DFT results

Q: What does r2SCAN+rVV10 give for a surface O atom (bonded to Ir, and to C of the adsorbate; 0.8 Å above the adsorbate-free surface's top heavy atom) beside intact adsorbed C2H2 on Ir(111) slab with a p(2×2) array of O adatoms in threefold fcc positions (¼ monolayer) (adsorbed at a surface density of 0.98 × 10¹⁴ per cm²) (remark: a bond of the surface opens)?
A: The O–Ir bond length is 2.08 Å and the oxygen–carbon bond distance to the adsorbate is 1.26 Å.